Calculations on LiY2RuO6 (space group C2/m) with SevenNet-l3i5 (machine-learned potential) yield a lowest optical phonon frequency at Γ (imaginary shown as negative) of -44.03 cm⁻¹.

Calculations on Ba2InO4 (space group I4/mmm, #139) with HSE06 hybrid DFT yield a lowest optical phonon frequency at Γ (imaginary shown as negative) of 77.94 cm⁻¹.

With r²SCAN+D3(BJ), we obtain for gray As (uniaxial [1-100] strain of -2%) a lowest optical phonon frequency at Γ (imaginary shown as negative) of 189.5 cm⁻¹.

With PET-MAD-S 1.6 (machine-learned potential), we obtain for ordered Ta0.5Nb0.5W (space group Fm-3m, #225) a lowest optical phonon frequency at Γ (imaginary shown as negative) of 130.2 cm⁻¹.

Calculations on Cu2GeSSe2 (space group Cmc21, #36) with PET-MAD-S 1.6 (machine-learned potential) yield a lowest optical phonon frequency at Γ (imaginary shown as negative) of 52.51 cm⁻¹.

Calculations on Fe2Ru9Ag (space group P4/mmm, #123) with PET-OMat-S (machine-learned potential) yield a lowest optical phonon frequency at Γ (imaginary shown as negative) of 87.54 cm⁻¹.

With DFT (PBEsol), we obtain for Sr2Zr2N5 (space group P4/mmm, #123) a lowest optical phonon frequency at Γ (imaginary shown as negative) of 73.91 cm⁻¹.

Calculations on LaFePdSb2 (space group P4/nmm, #129) with SevenNet-0 (machine-learned potential) yield a lowest optical phonon frequency at Γ (imaginary shown as negative) of 18.54 cm⁻¹.

With DFT (PBEsol), we obtain for CoPtPd2 (space group Pmm2) a lowest optical phonon frequency at Γ (imaginary shown as negative) of 94.06 cm⁻¹.

With DFT (PBEsol), we obtain for NiCuAl2 (space group P4/mmm, #123) a lowest optical phonon frequency at Γ (imaginary shown as negative) of 152.0 cm⁻¹.

Calculations on Ba2GaSnAs (space group P21/m, #11) with MACE-MPA-0 (machine-learned potential) yield a lowest optical phonon frequency at Γ (imaginary shown as negative) of 37.46 cm⁻¹.

Calculations on CaCuF6 (space group C2/m, #12) with SevenNet-0 (machine-learned potential) yield a lowest optical phonon frequency at Γ (imaginary shown as negative) of 49.20 cm⁻¹.

With SevenNet-l3i5 (machine-learned potential), we obtain for Fe2Co4AlSi (space group P4/nmm) a lowest optical phonon frequency at Γ (imaginary shown as negative) of -75.38 cm⁻¹.

With PET-OMat-S (machine-learned potential), we obtain for ordered V2Al0.5Ga0.5 (space group Cmmm, #65) a lowest optical phonon frequency at Γ (imaginary shown as negative) of 100.9 cm⁻¹.

Calculations on Ag4NpO5 (space group I4/m, #87) with r2SCAN meta-GGA yield a lowest optical phonon frequency at Γ (imaginary shown as negative) of 53.09 cm⁻¹.

With DFT (PBEsol), we obtain for Mg3NbAu4 (space group P4/mmm, #123) a lowest optical phonon frequency at Γ (imaginary shown as negative) of 48.26 cm⁻¹.

Calculations on Fe3Al2Sn (space group P-3m1, #164) with DFT-LDA yield a lowest optical phonon frequency at Γ (imaginary shown as negative) of 162.2 cm⁻¹.

Calculations on SrRhCl6 (space group R-3m) with SevenNet-0 (machine-learned potential) yield a lowest optical phonon frequency at Γ (imaginary shown as negative) of 28.76 cm⁻¹.

Calculations on C2H7ClN4O5 (space group P21/c, #14) (external pressure of 4 GPa) with HSE06+D3(BJ) yield a lowest optical phonon frequency at Γ (imaginary shown as negative) of 67.52 cm⁻¹.

With DFT (PBEsol), we obtain for Ba2Si3O8 (space group P21) (+1.5% biaxial strain in the (001) plane, other dimensions held) a lowest optical phonon frequency at Γ (imaginary shown as negative) of 37.70 cm⁻¹, a relative permittivity ε_r (electronic contribution, averaged over directions) of 2.835 and a static refractive index n(0) averaged over directions of 1.684. When unstrained Ba2Si3O8 (P21/c) is measured, the refractive index is 1.625 (at 589 nm, middle principal value).

Calculations on TiNiAl (space group P63/mmc, #194) with PET-OMat-S (machine-learned potential) yield a lowest optical phonon frequency at Γ (imaginary shown as negative) of 63.48 cm⁻¹.

With EAM (force field), we obtain for WCuAl (space group Imma, #74) a lowest optical phonon frequency at Γ (imaginary shown as negative) of 47.59 cm⁻¹.

Calculations on CoAgCu2Al6 (space group P3m1) with PET-OMat-S (machine-learned potential) yield a lowest optical phonon frequency at Γ (imaginary shown as negative) of 74.63 cm⁻¹.

With PET-OMat-S (machine-learned potential), we obtain for Sc2Co2Ge3 (space group Cmcm, #63) a lowest optical phonon frequency at Γ (imaginary shown as negative) of 79.10 cm⁻¹.